DFT results

Al (space group Fm-3m) by GGA-PBE (remark: doubtful) -> density of states within about 0.4 eV of the Fermi energy 0.421 states/eV per atom
SnGe<sub>2</sub>CSi<sub>8</sub> (space group C2) by TPSS -> density of states within about 0.4 eV of the Fermi energy 0.080 states/eV per atom
Zr2Si (space group I4/mcm), Sc substituting for Zr, 1 in 16 by GGA-PBEsol -> density of states within about 0.4 eV of the Fermi energy 0.626 states/eV per atom
SrMgInAg (space group I4/mmm) by r²SCAN -> density of states within about 0.4 eV of the Fermi energy 0.447 states/eV per atom
MoN (space group P63/mmc), Sb substituting for Mo (site 2 of 2), 6.25% Sb by GGA-PBE -> density of states within about 0.4 eV of the Fermi energy 0.436 states/eV per atom
AgPdAl<sub>2</sub> (space group Fm-3m), neutral V<sub>Ag</sub>, 32-site supercell by GGA-PBE -> density of states within about 0.4 eV of the Fermi energy 0.225 states/eV per atom
TiPtSe<sub>3</sub>Te, As<sub>Te</sub> in a sheet, 25% As substitution by GGA-PBEsol -> density of states within about 0.4 eV of the Fermi energy 0.226 states/eV per atom
TaNbN (space group P31m), Sb<sub>Ta</sub>, 16.7% Sb substitution by DFT-LDA -> density of states within about 0.4 eV of the Fermi energy 0.406 states/eV per atom
A15 trivanadium silicide by optB88-vdW -> density of states within about 0.4 eV of the Fermi energy 1.278 states/eV per atom
WMoAl10 (space group P312) by DFT-LDA -> density of states within about 0.4 eV of the Fermi energy 0.196 states/eV per atom
GeSi<sub>3</sub>C<sub>3</sub>Sn (space group P3m1), neutral V<sub>C</sub> (site 1 of 3), 32-site supercell by GFN1-xTB (tight binding) -> density of states within about 0.4 eV of the Fermi energy 0.136 states/eV per atom
silver indium diselenide (space group P4/nmm), Mn<sub>Ag</sub>, 1 out of 8 by GGA-PBEsol -> density of states within about 0.4 eV of the Fermi energy 0.296 states/eV per atom, spin polarization near the Fermi level 6.94 %, total magnetization of the cell 4.118 μ_B, maximum site-projected spin moment 3.783 μ_B
antifluorite magnesium stannide by GGA-PBEsol -> density of states within about 0.4 eV of the Fermi energy 0.126 states/eV per atom
Ta<sub>2</sub>O<sub>2</sub>F<sub>3</sub> (space group C2/c) by optB88-vdW (remark: doubtful) -> density of states within about 0.4 eV of the Fermi energy 0.378 states/eV per atom
Sr2Ni2SiGe (space group Pmm2), neutral Si vacancy, 24-atom cell by GGA-PBE -> density of states within about 0.4 eV of the Fermi energy 0.752 states/eV per atom
SnGe<sub>3</sub> (space group P3m1) by MS2 -> density of states within about 0.4 eV of the Fermi energy 0.088 states/eV per atom
WC-type zirconium monotelluride, Ti<sub>Zr</sub>, 5.56% Ti substitution by GGA-PBEsol -> density of states within about 0.4 eV of the Fermi energy 0.310 states/eV per atom
La<sub>3</sub>Y (space group P6<sub>3</sub>/mmc), Ca<sub>Y</sub>, 1 out of 6 by GGA-PBE -> density of states within about 0.4 eV of the Fermi energy 1.758 states/eV per atom
ditungsten boride (space group I4/mcm), neutral H<sub>i</sub>, 24-site supercell by DFT-LDA -> density of states within about 0.4 eV of the Fermi energy 0.530 states/eV per atom
SnGe (space group R-3m), In<sub>Sn</sub>, 1 out of 14 by GGA-PBEsol -> density of states within about 0.4 eV of the Fermi energy 0.133 states/eV per atom
NbWS3Se (space group P3m1) by GFN1-xTB (tight binding) -> density of states within about 0.4 eV of the Fermi energy 0.531 states/eV per atom
Si<sub>3</sub>C (space group P-4m2), +1.2% biaxial strain in the (001) plane by GGA-PBEsol -> density of states within about 0.4 eV of the Fermi energy 0.142 states/eV per atom
TiAl<sub>5</sub> (space group P-62m) by GGA-PBEsol -> density of states within about 0.4 eV of the Fermi energy 0.857 states/eV per atom, spin polarization near the Fermi level 7.04 %, maximum site-projected spin moment 0.690 μ_B
Ta<sub>2</sub>WMo<sub>2</sub> (space group I4mm), Pb<sub>Ta</sub> (next to 4 Mo and 4 W), 25% Pb substitution by GGA-PBE -> density of states within about 0.4 eV of the Fermi energy 0.766 states/eV per atom